Calculated properties

According to r²SCAN+rVV10, a top In atom (originally bonded to 3 O and 3 F) carrying 3 OiPr (the surface has 3 F fewer) on bixbyite-structure In₂O₃(111) fluorinated to 3.4 F per nm² (1.78 nm² slab cell) (remark: a state may be metastable) has a Bader charge on In of 1.96 e, an overall QTAIM (Bader) charge of the ligands of -1.92 e, an outward shift of the In atom of 0.17 Å, a minimum In-surface bond length of 2.13 Å and a number of remaining In–surface bonds of 3.